Simulation summary

compound  symmetry  theory  atomic volume [Å3/atom]
DyNiP  P63/mmc  r2SCAN meta-GGA  17
intermetallic La3Ag2Sn4  C2/m  r2SCAN meta-GGA  28
SrCoGa3  P63/mmc  r2SCAN meta-GGA  19
CaCeO2Te  I4mm  r2SCAN meta-GGA  20
Ac2NSeBr  C2/m  r²SCAN+rVV10  30
Mg8RuIr2  Immm  r2SCAN meta-GGA  17
intermetallic Ga17Al12  I-43m  r2SCAN meta-GGA  17
NaAs  P212121  r2SCAN meta-GGA  24
sodium calcium actinium oxide NaCa2AcO4  I4/mmm  r2SCAN meta-GGA  15
Y3PdSe2  Fddd  r2SCAN meta-GGA  24
lutetium thallium nitride Lu3TlN  Pm-3m  r2SCAN meta-GGA  20
AgVS2  P-6m2  r2SCAN meta-GGA  17